First-principles data

cleavage of the Si–O bond by HF in water for the Si(OH)3-OSi(OH)3 cluster model of SiO2, 1 further explicit water, etchant at 1 mol/L, associative path by DLPNO-CCSD(T)/CBS//B3LYP-D4 plus ωB97M-V/SMD solvation (remark: this method missed its lab check; in ωB97M-V/SMD it lies below a neighboring minimum, so is no barrier from that side) -> relative Gibbs energy of TS4 (Si-O bond breaking, 25 °C, separated reactants set to zero) 37.2 kJ mol⁻¹
aqueous cleavage of the Zn-O bond of Zn(OH)(H2O)2-OZn(OH)(H2O)2 (a cluster model of an oxide of In, Ga, Zn or Sn, such as IGZO or ITO) by two HF, 3 further explicit waters, etchant at 1 mol/L, its parts already together, a path on which the metal first binds the new group by PBE0-D3(BJ)/SMD//B3LYP-D4 (remark: this method missed its lab check; in ωB97M-V/SMD it lies below a neighboring minimum, so is no barrier from that side; includes the metal's uptake of water; the metal may hold too few waters; forms with a further bridge, which can be much lower, were left out) -> relative Gibbs energy of TS4 (Zn-O bond breaking, 25 °C, separated reactants set to zero) -30.2 kJ mol⁻¹
the aqueous cleavage of the Si-N bond of Si(NH2)3-N(CH3)SiH3 (a cluster model of SiCN) by HF with H3O⁺, 3 further explicit waters, etchant at 1 mol/L, its parts already together, associative path by ωB97M-V/SMD//B3LYP-D4 (remark: this method missed its lab check) -> Gibbs energy change from the isolated reactants to the fourth transition state (silicon–fluorine bond formation) at 25 °C -78.3 kJ mol⁻¹, ΔG(INT4) vs. separated reactants (adduct, 25 °C) -155.7 kJ mol⁻¹, Gibbs free energy of TS6 relative to separated reactants (H transfer, 25 °C) -118.5 kJ mol⁻¹, ΔG(isolated reactants → adduct IM6) at 25 °C -132.1 kJ mol⁻¹, ΔG_TS7 relative to the separated reactants, Si-N cleavage, 25 °C -113.8 kJ mol⁻¹
aqueous Si-O bond scission in Si(NH2)3-OSiH3, a silicon oxynitride cluster, by HF in the presence of HCl, 3 further explicit waters, etchant at 1 mol/L, its parts already together, associative path by ωB97M-V/SMD//B3LYP-D4 (remark: this method missed its lab check) -> TS4 Gibbs energy ΔG referenced to the separate reactants at 25 °C (transfer of hydrogen) -68.1 kJ mol⁻¹, ΔG(INT4) vs. separated reactants (adduct, 25 °C) -69.4 kJ mol⁻¹, free energy of the product complex with respect to the isolated reactants at 25 °C -152.3 kJ mol⁻¹